Calculated properties

According to HSE06 on r2SCAN geometries, an H atom (neighbours Ga at 1.54 Å (which has 3 O); nearest O at 2.80 and 2.87 Å) at interstitial H (charge -1; as H on metal; nearest metals Ga at 1.5 Å, Ga at 3.3 Å, Zn at 3.3 Å, Ga at 3.3 Å and Ga at 3.4 Å) in amorphous Ga-Zn oxide (Ga:Zn = 2:1) (remark: such values missed their lab check, which had only other elements; a learned potential made the glass; usually not the lowest form at this charge; includes a lasting rearrangement of the glass) has a ²H C_Q of 0.079 MHz and an EFG asymmetry parameter η of 0.03.
According to LAK on r2SCAN geometries, an H atom (of a hydroxyl; nearest O at 0.973 and 2.02 Å; its O has Ga at 1.83 Å (which has 4 O), In at 2.19 Å (6 O)) at interstitial H (charge -1; as a hydroxyl; nearest metals Ga at 2.3 Å, In at 2.6 Å, In at 2.8 Å, In at 2.8 Å and Ga at 3.0 Å) in amorphous phase of In-Ga-Zn-O with 3:1:2 cation stoichiometry (remark: such values missed their lab check, which had only other elements; a learned potential made the glass; it may ionize in a larger cell; metals trap two of the electrons, and in HSE06 such forms are almost never as stable as charge +1) has a ²H C_Q of 0.263 MHz and an EFG asymmetry parameter η of 0.06.
According to HSE06 on r2SCAN geometries, an H atom (of a hydroxyl; nearest O at 0.978 and 1.82 Å; its O has In at 2.12 Å (which has 6 O), In at 2.14 Å (6 O)) at interstitial H (charge +1; as a hydroxyl; nearest metals Zn at 2.3 Å, In at 2.5 Å, In at 2.6 Å, In at 2.8 Å and In at 2.9 Å) in amorphous In-Zn oxide (In:Zn = 1:2) (remark: such values missed their lab check, which had only other elements; a learned potential made the glass) has a ²H C_Q of 0.251 MHz and an EFG asymmetry parameter η of 0.07.
At the DFT-r2SCAN level, an H atom (of a hydroxyl; nearest O at 1.008 and 1.67 Å; its O has Ga at 1.93 Å (which has 4 O), Zn at 2.18 Å (3 O), Ga at 2.23 Å (5 O)) at interstitial H (charge -1; as a hydroxyl; nearest metals Ga at 2.4 Å, Ga at 2.6 Å, Zn at 2.6 Å, Ga at 2.7 Å and Zn at 2.9 Å) in amorphous Ga-Zn-O with Ga:Zn = 5:1 (remark: such values missed their lab check, which had only other elements; a learned potential made the glass; metals trap two of the electrons; includes a lasting rearrangement of the glass) shows a ²H C_Q of 0.177 MHz and an EFG asymmetry parameter η of 0.04.
According to LAK on r2SCAN geometries, an H atom (neighbours Ga at 1.57 Å (which has 3 O), Zn at 1.75 Å (4 O); nearest O at 2.31 and 2.47 Å) at an O vacancy with one H 4.2 Å away (charge -1; as H on metal; the missing O was bonded to 1 Ga and 3 Zn; the metals nearest to the vacant site are Zn at 1.4 Å, Zn at 1.4 Å, Zn at 1.6 Å, Zn at 3.4 Å and Zn at 3.4 Å) in amorphous phase of In-Ga-Zn-O with 1:3:6 cation stoichiometry (remark: such values missed their lab check, which had only other elements; a learned potential made the glass; metals trap two of the electrons, and in HSE06 such forms are almost never as stable as charge +1) has a ²H C_Q of 0.099 MHz and an EFG asymmetry parameter η of 0.15.
According to HSE06 on r2SCAN geometries, an H atom (of a hydroxyl; nearest O at 0.977 and 2.03 Å; its O has In at 2.11 Å (which has 5 O), In at 2.46 Å (6 O), In at 2.51 Å (5 O)) at interstitial H (charge -1; as a hydroxyl; nearest metals In at 2.6 Å, Ga at 2.8 Å, In at 2.9 Å, Ga at 3.0 Å and In at 3.1 Å) in amorphous phase of In-Ga-Zn-O with 2:3:1 cation stoichiometry (remark: such values missed their lab check, which had only other elements; a learned potential made the glass; metals trap two of the electrons, and in HSE06 such forms are almost never as stable as charge +1; includes a lasting rearrangement of the glass) has a ²H C_Q of 0.263 MHz and an EFG asymmetry parameter η of 0.06.
At the HSE06 on r2SCAN geometries level, an H atom (of a hydroxyl; nearest O at 0.974 and 2.08 Å; its O has In at 2.17 Å (which has 6 O), In at 2.20 Å (6 O), In at 2.27 Å (6 O)) at an O vacancy holding two H (charge +2; as one H on metal and a hydroxyl; the missing O was bonded to 1 In and 2 Ga; nearest metals Ga at 2.0 Å, Ga at 2.1 Å, In at 2.4 Å, In at 3.0 Å and Ga at 3.7 Å) in amorphous In-Ga oxide (In:Ga = 2:1) (remark: such values missed their lab check, which had only other elements; a learned potential made the glass) shows a ²H C_Q of 0.273 MHz and an EFG asymmetry parameter η of 0.01.
According to LAK on r2SCAN geometries, an H atom (neighbours Zn at 1.66 Å (which has 2 O), Zn at 1.69 Å (3 O); nearest O at 2.59 and 2.60 Å) at an O vacancy holding two H (charge 0; as two H on metals; the missing O was bonded to 4 Zn; nearest metals Zn at 1.7 Å, Zn at 2.0 Å, Zn at 2.1 Å, Zn at 2.6 Å and In at 3.1 Å) in amorphous In-Zn-O with In:Zn = 1:5 (remark: such values missed their lab check, which had only other elements; a learned potential made the glass) has a ²H C_Q of 0.047 MHz and an EFG asymmetry parameter η of 0.64.